Computed values

amorphous HfO2 with 6.7 OH per 100 Å² of surface, reaction [C6H6N]* + ZnEt2 → Et* + [C6H6N]ZnEt (ZnEt2 = diethylzinc) at a full inhibitor layer of aniline (bound by aniline + OH* → C6H6N* + H2O; 4.2 per nm²), less one molecule per cell,, 1.19 nm² cell by r²SCAN+rVV10 (remark: not checked against measurements; one patch of a glass that a learned potential made) -> reaction energy with the products still adsorbed, referenced to the separated reactants 0.21 eV, energy of the separated products relative to the separated reactants 1.24 eV